Calculated properties

Within PBEsol, MgNa2P4Rb2Zn3 in No. 42 is found to have an atomic volume of 22.7 A^3/atom.
CsF2K in No. 166 was studied in PBEsol, where its atomic volume equals 22.2 A^3/atom.
Within LDA, AlIr2Si in No. 225 is found to have an atomic volume of 13.2 A^3/atom.
PtInSi in F-43m was studied in r2SCAN, where its atomic volume equals 19.2 A^3/atom.
GeS4Sb2 in No. 166 (-1% (0001) biaxial strain) was studied in r2SCAN+rVV10, where its atomic volume equals 22.7 A^3/atom.
Mo2Te6Ti in No. 148 was studied in LDA, where its atomic volume equals 24.6 A^3/atom.
Within LDA, Au2CaSn2Sr in No. 164 is found to have an atomic volume of 24.0 A^3/atom.
Within PBEsol, Hg2Pb4SSe4Te in No. 8 is found to have an atomic volume of 32.9 A^3/atom.